Simulation summary

Within RPBE, Th at the Σ5 (001) twist grain boundary in fcc Ir (one solute atom per 0.74 nm²) (remark: the same calculation in r2SCAN missed its lab check) is found to have a segregation energy at the preferred site with respect to the substitutional position in bulk Ir (negative = exothermic) of -2.04 eV.